Simulation summary

Formula  System  Method  Remark  Result
OH on the Si-terminated tetragonal WSi2(112) surface at an initial O coverage of 14.5 atoms/nm²  lateral cell area: 1.24 nm²  rev-vdW-DF2  the surface itself rearranges; the layer rearranges into a higher form than its reference, and a lower one may exist; the layer has a lower arrangement that the search missed; may include a further rebuilding of the surface  shortest bond from adsorbate O to surface Si 1.62 Å; O-H bond length within the adsorbate 0.97 Å
OH adsorbed on α-cristobalite SiO2(101) with 4.9 NH2 per nm²  intact molecule, surface coverage 0.61 nm^-2  r²SCAN+rVV10  the surface is metastable, as it has a lower form; at best metastable, as a reacted form is lower in r2SCAN+rVV10  shortest bond from adsorbate O to surface Si 1.69 Å; largest change in O-H bond length on adsorption -0.013 Å